Computed values

NbZrSi(112) slab (space group Pnma)
functional: r²SCAN
surface energy: 2.30 J/m2

In₂SbP(110) slab (space group I4̄2d)
functional: r2SCAN+rVV10
surface energy: 0.66 J/m2

BiAlCdTe(112̄0) slab (space group R3m)
functional: PBEsol
surface energy: 0.35 J/m2

BiGd₃O₃(201̄) slab (space group C2/m)
functional: r²SCAN
surface energy: 0.95 J/m2

Hf₃Sc₄O₁₂(021̄) slab (space group P1̄)
functional: r²SCAN
surface energy: 1.21 J/m2

SnMg₃O(310) slab (space group Pm3̄m)
functional: r²SCAN
surface energy: 0.92 J/m2

Zr₄ScTe₈(001) slab (space group C2/m)
functional: r²SCAN
surface energy: 0.39 J/m2

LiSbO₃(011̄2) slab (space group R3c)
functional: r²SCAN
remark: may be polar
surface energy: 1.55 J/m2

Bi₂ZnSr(112) slab (space group Cmcm)
functional: r2SCAN+rVV10
surface energy: 0.41 J/m2

perovskite IrSrO₃(101) slab
functional: r²SCAN
surface energy: 1.30 J/m2

BaSr3Zr4O12 (space group Pm), (100) surface
functional: r²SCAN
surface energy: 1.32 J/m2

cubic HfPbO₃(211) slab (space group Pm3̄m)
functional: r²SCAN
remark: perhaps lowered by a distortion
surface energy: 1.03 J/m2